DFT results

| crystal | case | theory | EA [eV] |
|---|---|---|---|
| monoclinic In2Ge2O7(110) surface | d_slab = 10.6 Å | optB88-vdW | 6.28 |